Calculated properties

half-Heusler ZrNiGe (space group No. 216) by r2SCAN => B0 150 GPa
BaMnF5 (space group No. 15) by r²SCAN+U => average Bader charge of Ba 1.76 e, average Bader charge of Mn 2.01 e, average Bader charge of F -0.75 e
Ca4Cu5O10 (space group Cmme) by r²SCAN shifted to the HSE06 gap => static refractive index n(0) 2.33, high-frequency dielectric constant 5.44, optical constant n at 589 nm 2.43, birefringence Δn at long wavelengths 0.835, birefringence at 589 nm 1.005, absorption threshold for vertical transitions at α = 1 μm⁻¹ 1.89 eV
VMoCoPt (space group No. 47) by r2SCAN => computed electronic band gap Eg with SOC included 0.00 eV
FrAsCl6 (space group No. 15) by HSE06 => computed band gap 2.5 eV
In3Se4 (space group No. 166) by r²SCAN+rVV10 => wavelength at the reflectance minimum 610 nm, minimum reflectance of the dip 24 %
BaCuAgSb2 (space group No. 129) by r²SCAN+rVV10 => size of the Cu NMR quadrupolar coupling CQ 10.2 MHz, highest zero-field quadrupole resonance frequency of the Cu nuclei 5.11 MHz, zz component of the Ag electric-field-gradient tensor in its principal axis system -0.69 ×10²¹ V/m², ηQ(Ag) 0.00
LaMg3Ga2 (space group Immm) by r2SCAN => La 5d projected DOS at the Fermi level (states/eV per La atom) 0.44, La 4f projected DOS at the Fermi level (states/eV per La atom) 0.051, Ga 4s projected DOS at the Fermi level (states/eV per Ga atom) 0.017, Ga 4p projected DOS at the Fermi level (states/eV per Ga atom) 0.23